{"compound": "γ-indium monoselenide", "system": "Ni_i", "method": "DD-RSH-CAM", "closest nickel–selenium distance, charge state +2 [Å]": 2.68, "closest nickel–selenium distance, charge state +1 [Å]": 2.53}